First-principles data

Ca and Ge co-doped wurtzite GaN (4.17% and 4.17% of cation sites, respectively), stress-free, one quasi-random Ga44Ca2Ge2N48 cell, single domain by DFT (PBEsol) (remark: the same calculation in r2SCAN+rVV10 missed its lab check) => d33 3.1 pm/V, d31 -1.6 pm/V, d15 -3.6 pm/V, effective thin-film piezoelectric constant d33,f, clamped in plane, along c 2.22 pm/V
SiHCl2 adsorbed on Si-terminated TaSi2(10-12) precovered with 7.9 Br per nm², 1.53 nm² cell by rev-vdW-DF2 (remark: this method missed its lab check on clean surfaces; the surface itself rearranges; the layer rearranges into a higher form than its reference, and a lower one may exist; the layer has a lower arrangement that the search missed; may include a further rebuilding of the surface) => ΔE_f (vs. HCl(g), SiH₄(g), H₂(g)) -1.15 eV
adsorbed Al(CH₃)₃ on the Al-terminated ZrAl₃(110) slab in the D0₂₃ structure by r2SCAN+rVV10//rev-vdW-DF2 (remark: the same calculation in rev-vdW-DF2 missed its lab check on binding energies; some starts fell apart, so it may be short-lived) => adsorption Gibbs free energy ΔG_ads(T, p) at T = 200 °C and p = 10 Pa, harmonic approximation -0.04 eV, adsorption Gibbs free energy ΔG_ads(T, p) at T = 300 °C and p = 10 Pa, harmonic approximation 0.25 eV, adsorption Gibbs free energy ΔG_ads(T, p) at T = 400 °C and p = 10 Pa, harmonic approximation 0.52 eV
zinc-blende BP (space group F-43m), interstitial N, charge -1, no free-carrier scattering, 1e20 defects/cm³ by PBEsol (partly with r2SCAN force constants) + T-matrix and Boltzmann transport (remark: the same calculation in r2SCAN missed its lab check on dopants that give free carriers; may not be converged in the phonon mesh; from a small supercell, whose images affect the defect strongly; rough, as an atom is too loosely held to be harmonic) => κ_L reduction at room temperature 47 %, excess thermal resistivity at room temperature 1.8 m K/kW
CH₃CH(CH₃)OH(a) → CH₃CH(CH₂)OH(a) + H(a) on the Rh(111) surface with a preadsorbed chlorine density of 6.0 atoms/nm², 1.01 nm² cell by harmonic transition-state theory on rev-vdW-DF2 (remark: this method missed its lab check on clean surfaces' barriers; any barrier to entering the layer is left out; may be too fast, as any rise to the separated fragments isn't counted) => decadic logarithm of the reactive sticking coefficient at 300 °C in the absence of blocking by the layer -4.2
aqueous-phase scission of the germanium–silicon bond in Ge(SiH₃)(OH)F-SiH₃ (a molecular model for SiGe) by the HF₂⁻ ion, 3 further explicit waters, etchant at 1 mol/L, associative path by ωB97M-V/C-PCM//B3LYP-D4 (remark: this method missed its lab check; ωB97M-V's barriers for Ge and SiGe are far above those from measured etch rates) => activation free energy at 25 °C (largest rise from the reactants or any earlier minimum) 144.2 kJ mol⁻¹, log10(k_Eyring/s⁻¹) per bond at 25 °C with 1 mol/L etchant -12.5
zinc-blende silicon carbide, W on the Si site (WSi), 3C polytype, charge +1, spin 1/2, about D2d symmetry, nucleus: Si with 4 C at 1.87 to 1.90 Å, 3.13 Å from the atom with the most spin, mean of 8 alike by DD-PBE0 on HSE06 geometries => net spin within the atom's Voronoi cell 0.018 electrons
diamond cubic Si (space group Fd-3m), Pt on Si's site next to interstitial F, net spin 1 μB at charge 0 and 0 μB at charge -1, in a metastable form at charge -1 by DD-r2SCAN (remark: such values missed their lab check) => reorganisation energy λ for q = 0, starting at the q = -1 equilibrium geometry 0.14 eV, mean number of phonons emitted (Huang–Rhys factor) on relaxing in charge state 0 from the charge -1 geometry 8.2, effective vibrational quantum ħΩ at charge 0 along the generalized coordinate Q between charge states 0 and -1 17 meV, reorganisation energy λ for q = -1, starting at the q = 0 equilibrium geometry 0.12 eV, mean number of phonons emitted (Huang–Rhys factor) on relaxing in charge state -1 from the charge 0 geometry 7.7, effective vibrational quantum ħΩ at charge -1 along the generalized coordinate Q between charge states 0 and -1 16 meV
reaction NbCp(CO)4(g) + 4 SiH3Cl(g) → NbSi2(s) + 2 SiH2Cl2(g) + 5/3 CH3CCH(g) + 4 CO(g) + 19/6 H2(g) by rev-vdW-DF2 (remark: this method missed its lab check, putting depositions too far uphill) => reaction energy from total electronic energies 3.95 eV, ΔG_rxn (200 °C, each gas at 1 bar) -0.15 eV, ΔG_rxn (300 °C, each gas at 1 bar) -0.94 eV, ΔG_rxn (400 °C, each gas at 1 bar) -1.73 eV
amorphous In-Ga-Zn oxide (In:Ga:Zn = 3:1:1), 98 O atoms, defect-free, quenched sample 7 by LAK on r2SCAN geometries (remark: such values missed their lab check; a learned potential made the glass) => overall mean magnitude of the ¹⁷O NMR quadrupolar coupling C_Q 3.12 MHz, average magnitude of C_Q(¹⁷O) for the 35 O atoms bonded to 3 metals 4.49 MHz, average magnitude of C_Q(¹⁷O) for the 62 O atoms bonded to 4 metals 2.37 MHz
wurtzite GaN (space group P63mc), As on N's site next to interstitial N, net spin 0 μB at charge +3 and 1 μB at charge +2 by r2SCAN + one-dimensional multiphonon theory with HSE06 coupling (remark: it has rearranged away from the named sites; one charge is never the lowest (negative U); one vibration describes it poorly; from an extrapolated curve; near or past the s-wave limit, so it only shows fast capture; such values missed their lab check badly, and real capture can be far faster) => electron capture cross section by direct multiphonon emission at room temperature for the defect in charge state +3 3.2e-13 cm²
W2N (space group I41/amd), free-standing 0.43 nm thick (100) film, 2 atomic layers by RPBE on rescaled r2SCAN geometries (remark: not checked against measurements) => excess energy with respect to bulk at 0 K 0.579 eV atom⁻¹, (E − E_bulk)/A at 0 K (A the nominal surface area) 1.62 J/m²